Simulation summary

At the r2SCAN with HSE06's shift level, Zr0.84La0.16O1.92 glass (remark: a learned potential made the glass) shows a calculated optical band gap E_g from the Tauc plot of 5.188 eV and a RI at 633 nm of 2.162. According to r2SCAN with HSE06's shift, Sn0.7Ga0.25Ge0.05O1.875 glass (remark: a learned potential made the glass) has a calculated optical band gap E_g from the Tauc plot of 2.526 eV and a RI at 633 nm of 2.015. According to r2SCAN with HSE06's shift, Si0.46Li0.23Ti0.19Al0.12O1.595 glass (remark: a learned potential made the glass) has a calculated optical band gap E_g from the Tauc plot of 4.814 eV and a RI at 633 nm of 1.669. According to r2SCAN with HSE06's shift, Hf0.54Al0.19Si0.19Sr0.08O1.825 glass (remark: a learned potential made the glass) has a calculated optical band gap E_g from the Tauc plot of 5.785 eV and a RI at 633 nm of 1.892.